{"formula": "YOF", "case": "O migration by the vacancy mechanism, rhombohedral, charge +2", "xc": "DFT-r2SCAN", "remark": "not checked against measurements", "migration energy for a single jump over the shortest distance (2.78 Å) [eV]": 0.83}
{"formula": "orthorhombic RuAsP", "sg": "Pmn21", "case": "Si_P defect, at the chemical potential limit most favorable to the defect", "xc": "r²SCAN with HSE06 band edges", "defect formation energy at mid-gap [eV]": 0.88}